DFT results

Formula, Symmetry, Case, Theory, Remark, Result, measured
Mo5W, No. 65, -, DFT-LDA, -, theoretical bandgap 0.0 eV, -
Mn5FeAl3, Fmm2, -, PET-OMat-S (machine-learned potential), -, Voigt–Reuss–Hill shear modulus 123.6 GPa; Young's modulus (Voigt–Reuss–Hill average) 302.4 GPa; largest normal-mode wavenumber at the simulation cell's Brillouin-zone center 378.1 cm-1; ΔH_mix relative to Mn2Al (I4/mmm) and Fe2Al (I4/mmm) 19.56 meV per atom; Hill-averaged Poisson ratio 0.224; aggregate compressional wave velocity VP 7.250 km/s, -
KSrP, F-43m, -, DFT (PBEsol), -, cell volume per atom 33 Å3/atom, -
tetragonal PbTiO3, P4mm, +1% biaxial strain in the (100) plane, DFT (r2SCAN), without LO-TO splitting, highest-frequency Γ mode without LO–TO splitting 750 cm-1, "unstrained PbTiO3 (tetragonal, P4mm): highest zone-centre phonon = 794 cm⁻¹ (single crystal, A1(LO3) mode, Raman)"
InB3N4, No. 215, (111)-plane biaxial strain: -1%, hybrid DFT (HSE06), -, theoretical bandgap 4.6 eV, -
BaCaZnSb2, No. 36, -, DFT (r2SCAN), -, lowest zone-center optical phonon frequency (negative if imaginary) 50.40 cm-1; average lattice thermal conductivity at room temperature 1.814 W/m-K; directionally averaged lattice thermal conductivity at room temperature without isotope scattering 1.831 W/m-K, -
Au2Zn3, No. 164, -, WC, -, electronic density of states near the Fermi level (within about 0.2 eV) 0.310 states/eV per atom, -
In3GaS4, No. 160, -, HSE06+D3(BJ), -, bulk modulus 37 GPa, -
copper, -, -, DFT-LDA, -, electronic density of states near the Fermi level (within about 0.2 eV) 0.286 states/eV per atom; average Fermi velocity 11.21 10⁵ m/s; ħω_p (directional average) 9.331 eV; ρ × λ (directional average) 6.366 10⁻¹⁶ Ω m², plasma energy = 9.3 eV (bulk)
LaFeF6, Fm-3m, +1.6% biaxial strain in the (110) plane, DFT (PBEsol), without LO-TO splitting, highest-frequency Γ mode without LO–TO splitting 580 cm-1, -
La2Au4ZnCd3, No. 21, -, OFR2, doubtful: it includes the strain energy of another functional's geometry, E_form -0.6 eV atom⁻¹, -
SrAgAs, P-6m2, -, PET-OMat-S (machine-learned potential), -, largest normal-mode wavenumber at the simulation cell's Brillouin-zone center 197.8 cm-1, -
Sc4Sb3Se, No. 221, using the Sc4As3Se cell parameters, DFT (PBEsol), -, electronic density of states near the Fermi level (within about 0.2 eV) 0.255 states/eV per atom, -
Ca3MgCdAl, No. 139, -, mBEEF, -, cell volume per atom 29 Å3/atom, -
Y2LuAlO6, No. 148, -, r²SCAN+D3(BJ), -, "orientationally averaged electronic relative permittivity εr,∞ 3.986; static refractive index n(0) averaged over directions 1.997; optical birefringence (extraordinary minus ordinary) -0.133", -
InB4P3As2, No. 119, -, DFT (PBEsol), -, E_form -0.1 eV atom⁻¹, -